Computed values

compound; system; theory; remark; total electron-impact ionization cross section at 50 eV [Å²]; total electron-impact ionization cross section at 70 eV [Å²]; total electron-impact ionization cross section at 100 eV [Å²]; total electron-impact ionization cross section at 200 eV [Å²]; total electron-impact ionization cross section at 500 eV [Å²]; total electron-impact ionization cross section at 1000 eV [Å²]
gaseous Hf(MeCp)(NMe2)2; name: bis(dimethylamido)(methylcyclopentadienyl)hafnium; binary-encounter-Bethe (BEB) theory on G0W0 levels//ωB97X-D3(BJ); not checked against measurements; 37.5; 39.0; 37.5; 29.3; 17.0; 10.2
gaseous Zr(MeCp)2Me; name: methylbis(methylcyclopentadienyl)zirconium; binary-encounter-Bethe (BEB) theory on G0W0 levels//ωB97X-D3(BJ); not checked against measurements; 38.7; 40.1; 38.5; 29.9; 17.3; 10.4
gaseous ZrCpH2; name: (cyclopentadienyl)dihydridozirconium; binary-encounter-Bethe (BEB) theory on G0W0 levels//ωB97X-D3(BJ); not checked against measurements; 18.0; 18.5; 17.6; 13.6; 7.83; 4.72
gaseous TaEt; name: ethyltantalum; binary-encounter-Bethe (BEB) theory on G0W0 levels//ωB97X-D3(BJ); not checked against measurements; 14.0; 13.9; 13.0; 9.76; 5.53; 3.30
gaseous MoH; name: molybdenum monohydride; binary-encounter-Bethe (BEB) theory on G0W0 levels//ωB97X-D3(BJ); not checked against measurements; 7.68; 7.63; 7.14; 5.45; 3.13; 1.88
gaseous TiH; name: titanium monohydride; binary-encounter-Bethe (BEB) theory on G0W0 levels//ωB97X-D3(BJ); not checked against measurements; 6.05; 5.99; 5.62; 4.34; 2.55; 1.55
gaseous Nb(NMe2); name: (dimethylamido)niobium; binary-encounter-Bethe (BEB) theory on G0W0 levels//ωB97X-D3(BJ); not checked against measurements; 16.5; 16.7; 15.8; 12.1; 6.97; 4.19
gaseous Hf(OMe); name: methoxohafnium; binary-encounter-Bethe (BEB) theory on G0W0 levels//ωB97X-D3(BJ); not checked against measurements; 11.7; 11.7; 10.9; 8.38; 4.84; 2.92